- Cu4Zn2Ge2Se5S3 (P1): PET-OMat-S (machine-learned potential) shear modulus (Hill average) 29.11 GPa, Young's modulus (Hill average) 75.76 GPa, highest zone-centre vibration of the computed cell 328.3 cm⁻¹, Poisson's ratio (Hill average) 0.301, longitudinal speed of sound in a polycrystal 4.520 km/s, transverse speed of sound in a polycrystal 2.410 km/s
- As4BeCdSn2 (I-4, No. 82): PBEsol shear modulus (Hill average) 31.25 GPa, Young's modulus (Hill average) 79.96 GPa, elastic constant C11 86.93 GPa, elastic constant C12 47.03 GPa, elastic constant C13 46.06 GPa, elastic constant C33 91.62 GPa
- Br3IPt (C2/m, No. 12): rVV10 shear modulus (Hill average) 12.80 GPa, Young's modulus (Hill average) 33.47 GPa, highest zone-centre vibration of the computed cell 199.0 cm⁻¹, Poisson's ratio (Hill average) 0.307
- In5N6Sc (P-4m2, No. 115): PET-OMat-S (machine-learned potential) shear modulus (Hill average) 52.21 GPa, Young's modulus (Hill average) 137.1 GPa, elastic constant C11 211.2 GPa, elastic constant C12 55.93 GPa, elastic constant C13 101.0 GPa, elastic constant C33 162.8 GPa
- S2Te3Zn5 (I-4m2, No. 119): PET-OMAD-S (machine-learned potential) shear modulus (Hill average) 26.30 GPa, Young's modulus (Hill average) 68.33 GPa, elastic constant C11 101.0 GPa, elastic constant C12 26.23 GPa, elastic constant C13 45.47 GPa, elastic constant C33 74.45 GPa
- AuIrMnPt (Pmmm, No. 47): PET-OMat-S (machine-learned potential) (remark: not the ground state) shear modulus (Hill average) 77.77 GPa, Young's modulus (Hill average) 203.8 GPa, Poisson's ratio (Hill average) 0.311, longitudinal speed of sound in a polycrystal 4.039 km/s, transverse speed of sound in a polycrystal 2.117 km/s, elastic Debye temperature 284.0 K
- BaO8Si2Sr2Zn (P-3m1, No. 164): MACE-MPA-0 (machine-learned potential) shear modulus (Hill average) 46.30 GPa, Young's modulus (Hill average) 120.7 GPa, elastic constant C11 160.4 GPa, elastic constant C12 80.24 GPa, elastic constant C13 53.33 GPa, elastic constant C33 233.2 GPa
- BiCs2Li4Sb (Pmm2, No. 25): MACE-MPA-0 (machine-learned potential) shear modulus (Hill average) 11.47 GPa, Young's modulus (Hill average) 28.11 GPa, Poisson's ratio (Hill average) 0.226, longitudinal speed of sound in a polycrystal 2.897 km/s, transverse speed of sound in a polycrystal 1.724 km/s, elastic Debye temperature 176.1 K